First-principles data

PBE0-D3(BJ) predicts that the gas-phase reaction SiF3(NEtMe) → SiHF3 + MeN=CHMe (remark: not checked against measurements) has an enthalpy of activation at 298 K (one step) of 285.0 kJ/mol and a ΔS‡ (298 K, 1 bar), one step of -5 J/(mol K).
ωB97M(2)//PBE0-D3(BJ) gives the gas-phase reaction Ru(dmpd)2 → Ru(CH3C(CH2)CHC(CH2)CH2) + Hdmpd (Hdmpd: 2,4-dimethyl-1,3-pentadiene, dmpd: 2,4-dimethylpentadienyl) (remark: the same calculation in ωB97M-V missed its lab check on main-group barriers; the saddle lies below the separated products) an activation enthalpy at 298 K (one step) of 270.7 kJ/mol.
r²SCAN-D4//ωB97X-D3(BJ) gives the gas-phase proton-transfer reaction BCl3 + HCOOH → BCl2OCHO + HCl (remark: the same calculation in ωB97M-V missed its lab check on activation energies; the saddle lies below the separated products) an activation enthalpy at 298 K relative to the separated reactants on the singlet surface of -20.5 kJ/mol.
r²SCAN-D4//ωB97X-D3(BJ) gives Rh(acac)(cod) + SiH4 → RhH(SiH3)(acac)(cod) (oxidative addition, gas phase) (acac: acetylacetonate, cod: 1,5-cyclooctadiene) (remark: the same calculation in ωB97M-V missed its lab check on activation energies) an activation enthalpy at 298 K relative to the separated reactants on the singlet surface of 22.2 kJ/mol.
rev-vdW-DF2//PBE0-D3(BJ) predicts that the gas-phase reaction MoO2(acac)2 → MoO2(CH3C(O)CHC(CH2)O) + Hacac (Hacac: acetylacetone (enol), acac: acetylacetonate) (remark: the same calculation in ωB97M-V missed its lab check on main-group barriers; the saddle lies below the separated products) has an activation enthalpy at 298 K (one step) of 150.1 kJ/mol.
r²SCAN-D4//PBE0-D3(BJ) predicts that the gas-phase reaction Ni(dmap)2 + H2 → NiH(dmap) + Hdmap (dmap: 1-dimethylamino-2-propoxo) (remark: not checked against measurements; the saddle lies below the separated products; a ground state's spin is unsure; the products need a change of spin; oxidative addition wasn't searched) has a single-step enthalpy barrier at 298 K from separated reactants of 120.4 kJ/mol.
r²SCAN-D4//ωB97X-D3(BJ) predicts that the gas-phase protolysis CoCp(CO)2 + HCl → CoCl(CO)2 + CpH (remark: the same calculation in ωB97M-V missed its lab check on activation energies) has an activation enthalpy at 298 K relative to the separated reactants on the singlet surface of 105.6 kJ/mol.
CCSD(T)//PBE0-D3(BJ) gives the gas-phase reaction MnCp2 + NH3 → MnCp(NH2) + CpH (remark: not checked against measurements; the saddle lies below the separated products; a ground state's spin is unsure; the barrier from the reactants' complex may be much higher) a single-step enthalpy barrier at 298 K from separated reactants of 71.3 kJ/mol.